Computed values

Q: What does r2SCAN ΔSCF on HSE06 geometries give for an O atom (bonded to 4 Hf at 2.08 to 2.25 Å; 2.6 Å from the defect's centre; 5.1 Å into the monoclinic HfO2 from the interface) at an O vacancy (charge -2; 5.9 Å into the monoclinic HfO2 from the interface) in a stack of monoclinic HfO2(001) on amorphous SiO2 (remark: atoms' shifts narrowly missed their lab check; one small model of the interface)?
A: The core-level O 1s binding-energy shift (relative to the mean line inside the monoclinic HfO2 without the defect) is -0.09 eV.

Task: estimate the HSE06 ΔSCF on r2SCAN geometries result for an O atom (neighbours Ga at 1.81 Å (which has 3 O), Ga at 1.85 Å (4 O), Zn at 1.92 Å (3 O); 2.54 Å from the defect) at an O vacancy (charge 0; the missing O was bonded to 3 Ga and 1 Zn; nearest metals Ga at 1.6 Å, Ga at 1.7 Å, Ga at 2.1 Å, Zn at 2.4 Å and Ga at 3.1 Å) in amorphous ternary oxide containing gallium and zinc in a mole ratio of 1 to 2 (remark: not checked against measurements; a learned potential made the glass).
Answer: core-level O 1s binding-energy shift (relative to its element's mean in the defect-free film) 0.94 eV